Calculated properties

The (010) surface of Zn5Te4Se in Imm2 was studied in r2SCAN+rVV10, where its surface energy equals 0.44 J m-2.
Y2S3 in R-3m was studied in r2SCAN+rVV10, where its crystal density equals 3.59 g/cm³, its formation energy with respect to competing phases equals 113 meV atom⁻¹ and its E_coh equals 5.90 eV atom⁻¹. In the lab, Y2S3 (P21/m) shows a density of 3.82 g/cm³ and a cohesive energy of 5.91 eV per atom (heats of formation).
Tl9SmTe6 in I4/m was studied in r2SCAN+rVV10, where its ΔEf equals -0.58 eV atom⁻¹.
Within r2SCAN, the (100) surface of Co2SiO4 in Pnma is found to have a r2SCAN molecular adsorption energy of CH₄ of -0.31 eV.
The (10-2) surface of Bi3SbTe6 in P21/m was studied in r2SCAN+rVV10, where its χ (semilocal DFT) equals 4.39 eV and its ionization energy (IE) calculated with a semilocal XC functional equals 5.14 eV.
Within r2SCAN, La₂Pd₆P₃ in P6̄2m is found to have a cell volume per atom of 18.1 Å3/atom.
Within r2SCAN, a (201)-oriented MnNi₄Ga₃ surface in P4/mmm is found to have a surface energy of 1.67 J m-2.
Within r2SCAN, TaWB₂ in Amm2 is found to have an elongation of the equilibrium crystal shape of 1.03, a flatness of the Wulff construction of 1.01, a surface area fraction of the dominant form on the equilibrium crystal shape of 58.7 %, an area-averaged γ of the equilibrium crystal shape (ECS) of 2.91 J m-2, an E_form (5 nm NP) of -0.388 eV atom⁻¹ and a sphericity (Wulff construction) of 0.92.